r²SCAN+rVV10 predicts that the band of the rock of CH2 bonded to two C (mixed with the Si-O stretch of OH bonded to Ir and Si; bend of CH bonded to two C and Ir; the 2nd highest in wavenumber of 5 such; one mode per cell) at the reacting site after the step O-H* + Ir(EtCp)(cod) → O-Ir(cod)* + EtCpH (cod = 1,5-cyclooctadiene) on OH-terminated α-cristobalite SiO<sub>2</sub>(101) with 4.9 single Si-OH groups per nm² (slab model with a cell area of 1.6 nm²) (remark: not checked against measurements; the product may have lower forms) has an IR intensity per cell with the field normal to the surface of 31 km/mol.
PBEsol ΔSCF on r²SCAN+rVV10 geometries gives an N atom (bonded to C and N, and to 2 W of the surface) of intact adsorbed benzotriazole on uncovered (110) face of tungsten (adsorbate coverage of 0.88 per nm²) (remark: its lab check passed, but had no case like this) a N 1s core-level binding energy (CLBE, Fermi-level reference, aligned to one measured peak) of 399.79 eV.